First-principles data

first saddle point along the reaction coordinate for Al–Sb cleavage by OH⁻ in water (AlSb modeled as an Al(OH)2(H2O)-SbH2 cluster), 3 further explicit waters, etchant at 1 mol/L, hydrolysis; at this point: Al-Sb breaks by ωB97M-V/SMD//B3LYP-D4 → Al-Sb Wiberg bond order (bond to the leaving group) 0.24, intrinsic atomic orbital charge on the central Al 1.44 e, intrinsic atomic orbital charge on the leaving Sb -0.51 e
the first transition state in the aqueous cleavage of the Al-Sb bond of Al(OH)2(H2O)-SbH2 (a cluster model of AlSb) by acid hydrolysis with H3O⁺, 3 further explicit waters, etchant at 1 mol/L, hydrolysis; at this point: Al-Sb breaks by ωB97M-V/SMD//B3LYP-D4 → Al-Sb Wiberg bond order (bond to the leaving group) 0.23, intrinsic atomic orbital charge on the central Al 1.56 e, intrinsic atomic orbital charge on the leaving Sb -0.45 e
first intermediate in the cleavage of the Al–Sb bond of the AlSb cluster model Al(OH)2(H2O)-SbH2 by HCl in aqueous solution, 3 further explicit waters, etchant at 1 mol/L, its parts already together, a path on which the metal first binds the new group; at this point: with the bond whole and a new group other than water on the metal by ωB97M-V/SMD//B3LYP-D4 → Al-Sb Wiberg bond order (bond to the leaving group) 0.91, intrinsic atomic orbital charge on the central Al 1.09 e, intrinsic atomic orbital charge on the leaving Sb -0.03 e, Al-Cl Wiberg bond order (new bond) 0.71
first transition state (TS1) along the pathway by which HBr breaks the Al–Sb bond of Al(OH)2(H2O)-SbH2 (a cluster representing AlSb) in water, 3 further explicit waters, etchant at 1 mol/L, its parts already together, a path on which the metal first binds the new group; at this point: Al-Br forms by ωB97M-V/SMD//B3LYP-D4 → Al-Sb Wiberg bond order (bond to the leaving group) 0.92, intrinsic atomic orbital charge on the central Al 1.13 e, intrinsic atomic orbital charge on the leaving Sb -0.02 e, Al-Br Wiberg bond order (forming bond) 0.31